DFT results

Formula	Space group	System	Method	Remark	Result	experimental value
AlGeP	P3m1	-	LDA	-	volume 20.9 A^3/atom	-
Ba2MnSeO6	P4/mmm	on the lattice of Ba2MnTeO6	PBEsol+DMFT	-	max. long-lived d moment (PM state) 3.978 Bohr magnetons; largest instantaneous d-electron local moment 4.098 Bohr magnetons	-
In3Ga2AlP6	Pm	+6.75% shear strain between [010] and [100]	PBEsol+D3	-	hole effective mass (harmonic mean over directions) 0.214 mₑ	-
InAl6BN8	P3m1	-	PBEsol	-	calculated smallest valence-to-conduction band gap at the same k-point 1.316 eV	-
Al3N2As	I-4m2	-	r2SCAN	-	volume 13.7 A^3/atom	-
SrZrTeO<sub>6</sub>	P312	at 9 GPa	r2SCAN	doubtful	hole effective mass (harmonic mean over directions) 6.516 mₑ	-
BaSrPd<sub>2</sub>Rh<sub>4</sub>In<sub>8</sub>	P2/m	-	HISS+SOC	-	calculated band gap E<sub>g</sub> 0.00 eV	-
indium copper aluminum oxide InCuAl<sub>2</sub>O<sub>4</sub>	P-6m2	-	LAK	doubtful: it includes the strain energy of another functional's geometry	formation energy -2.39 eV atom⁻¹	-
monoclinic YMn3Ga9	C2/m	-	r2SCAN	doubtful	volume 16.1 A^3/atom	-
AgAuIn4	Amm2	-	MACE-MPA-0 (machine-learned potential)	doubtful: the cells may differ in a second way, such as a distortion that only some of them made, so their differences needn't come from the stated change	configurational energy (P-6m2 ordering taken as zero) -15.73 meV per atom	-
La4ZnCd2HgSi4	C2	at 6 GPa	HSE06	-	DOS within ~0.4 eV of E<sub>F</sub> 0.458 states/eV per atom	-
lutetium indium nitride Lu<sub>6</sub>In<sub>2</sub>N	Fm-3m	at the lattice parameters of Sc<sub>6</sub>In<sub>2</sub>N	HSE06	-	calculated band gap E<sub>g</sub> 0.00 eV	-
PbHfSiO<sub>5</sub>	C2/c	-	r2SCAN	doubtful	m<sub>e</sub>* 1.38 mₑ	-
SrN6	P21/m	+1% uniaxial strain along [100]	HSE06	-	calculated band gap E<sub>g</sub> 5.19 eV	-
Ta2MoSiC4	P3m1	-	MACE-MPA-0 (machine-learned potential)	-	Voigt–Reuss–Hill shear modulus 50.95 GPa; polycrystalline Young's modulus (Hill) 139.5 GPa; second-order elastic constant C<sub>11</sub> 255.0 GPa; second-order elastic constant C<sub>12</sub> 130.8 GPa; second-order elastic constant C<sub>13</sub> 142.9 GPa; second-order elastic constant C<sub>33</sub> 250.6 GPa	-
Cu<sub>3</sub>AsSe<sub>4</sub>	Pm	-	HSE06	doubtful: it includes the strain energy of another functional's geometry	formation energy -0.12 eV atom⁻¹	Cu3AsSe4 (I-42m): formation enthalpy = -157.2 kJ/mol (298 K, EMF)
Hf6Zn7	R-3m	-	HSE06	-	DOS within ~0.4 eV of E<sub>F</sub> 0.591 states/eV per atom	-
calcium lithium phosphide CaLiP	P6<sub>3</sub>/mmc	-	SCAN+rVV10	-	hole effective mass (harmonic mean over directions) 0.296 mₑ	-
intermetallic CrRu<sub>3</sub>	Pmm2	-	HSE06	-	DOS within ~0.2 eV of E<sub>F</sub> 0.682 states/eV per atom; Fermi velocity averaged over the Fermi surface 5.610 10⁵ m/s	-
intermetallic Zr<sub>10</sub>MnW	P-1	-	PET-OMat-S (machine-learned potential)	without LO-TO splitting	maximum zone-center phonon frequency (no LO-TO splitting) 200 cm-1	-
strontium cadmium fluoride SrCd<sub>2</sub>F<sub>6</sub>	C2/m	-	r2SCAN	-	volume 17.3 A^3/atom	-
barium iridium nitride Ba<sub>2</sub>IrN<sub>6</sub>	Fm-3m	-	SCAN	-	DOS within ~0.2 eV of E<sub>F</sub> 1.214 states/eV per atom	-
rubidium iron fluoride RbFeF<sub>6</sub>	R-3m	parallel (FM) spin order	HSE06	-	largest atomic spin magnetic moment 2.757 Bohr magnetons	-
zirconium platinum germanide ZrPtGe<sub>2</sub>	P4/nmm	-	LDA	-	volume 16.6 A^3/atom	-